First-principles data

formula & space group & case & theory & calculated bandgap [eV] & measured \\
\hline
cerussite (lead carbonate) & No. 62 & - & DFT (r2SCAN) & 3.8 & band gap = 4.4 eV \\
SbBrO$_2$F$_6$ & No. 13 & - & r²SCAN+D4 & 2.6 & - \\
Hf$_6$FeTe$_2$ & No. 189 & - & DFT (r2SCAN) & 0.0 & - \\
MoO3 & Cm & no spin & r²SCAN+U & 2.5 & MoO3 (Pnma): optical gap = 3.05 eV \\